| Compound | System | Functional | Remark | Result |
|---|---|---|---|---|
| Ir(EtCp)(chd) adsorbed on Ir(111) precovered with 3.7 NH per nm² | 1.61 nm² cell, chd: 1,3-cyclohexadiene | RPBE//rev-vdW-DF2 | the same calculation in rev-vdW-DF2 missed its lab check on clean surfaces; the layer has a lower arrangement that the search missed; the search may have missed a lower arrangement of the layer | adsorption energy (negative values indicate binding) 0.25 eV |
| RuCp2 adsorbed on Ge(111), with one Cl on each top Ge atom | coverage 0.80 per nm², intact | r²SCAN+rVV10 | not checked against measurements; the gap nearly closes, so it's sensitive to the cell and method | E_ads (negative for stable adsorption) -0.48 eV |
| CH3F_ads on rhodium (100) | - | RPBE//rev-vdW-DF2 | the same calculation in rev-vdW-DF2 missed its lab check | adsorption energy (negative values indicate binding) 0.12 eV; reaction energy to form it from the gases CH4, HF and H2 1.33 eV |
| MoO2Cl2 adsorbed on Si-terminated Mo3Si(110) precovered with 14.8 H per nm² | 1.35 nm² cell | optB88-vdW//rev-vdW-DF2 | the same calculation in rev-vdW-DF2 missed its lab check on clean surfaces; the layer rearranges into a higher form than its reference, and a lower one may exist; an adsorbed state may be short-lived | adsorption energy (negative values indicate binding) -2.24 eV |
| Si2H6 adsorbed on Si-terminated tetragonal WSi2(112) precovered with 14.5 Si per nm² | 1.24 nm² cell | RPBE//rev-vdW-DF2 | the same calculation in rev-vdW-DF2 missed its lab check on clean surfaces; the surface itself rearranges; the layer rearranges into a lower form than its reference; an adsorbed state may be short-lived; the search may have missed a lower arrangement of the layer | adsorption energy (negative values indicate binding) 0.02 eV; change in E_ads with respect to the pristine surface (positive = less strongly bound) -0.18 eV |
| CH3NC(CH3)NCH2 adsorbed on Ru(10-15) precovered with 23.6 B per nm² | 1.35 nm² cell | RPBE//rev-vdW-DF2 | the same calculation in rev-vdW-DF2 missed its lab check on clean surfaces; the surface itself rearranges; the search may have missed a lower arrangement of the layer | adsorption energy (negative values indicate binding) -4.01 eV; change in E_ads with respect to the pristine surface (positive = less strongly bound) -1.69 eV |
| Si2H6 on the Si-terminated CoSi2(111) surface bearing 1.3 N,N′-diisopropylacetamidinate ligands per nm² | 1.49 nm² cell, iPr-amd: N,N'-diisopropylacetamidinate | r²SCAN+rVV10//rev-vdW-DF2 | the same calculation in rev-vdW-DF2 missed its lab check on clean surfaces | adsorption energy (negative values indicate binding) -0.31 eV |
| Si(OEt)4 adsorbed on chlorinated rutile TiO2(110), with 2.6 terminal Cl and 2.6 bridging Cl per nm² | molecular adsorption, coverage 0.87 nm⁻² | HSE06-D3//r²SCAN+rVV10 | not checked against measurements; depends on the slab's thickness | E_ads (negative for stable adsorption) -1.23 eV |
| atomic N adsorbed on bare tetragonal SrTiO3(001), TiO2-ended | surface coverage 0.83 /nm² | HSE06-D3//r²SCAN+rVV10 | not checked against measurements; the real surface's reconstruction is left out; a bond of the surface opens | E_ads (negative for stable adsorption) -2.57 eV; ΔE_ads relative to ½ N2(g) 2.34 eV |
| adsorbed CH3CH(CH3)OH on Mo(110) with preadsorbed CO at 10.7 per nm² | cell cross-section 1.12 nm^2 | RPBE//rev-vdW-DF2 | the same calculation in rev-vdW-DF2 missed its lab check on clean surfaces | adsorption energy (negative values indicate binding) 0.12 eV |
| NiCl2 adsorbed on Al/Ni-terminated NiAl(110) precovered with 5.3 C2H5 per nm² | 0.94 nm² cell | r²SCAN+rVV10//rev-vdW-DF2 | the same calculation in rev-vdW-DF2 missed its lab check on clean surfaces; the layer rearranges into a lower form than its reference | adsorption energy (negative values indicate binding) -2.87 eV; change in E_ads with respect to the pristine surface (positive = less strongly bound) -0.11 eV |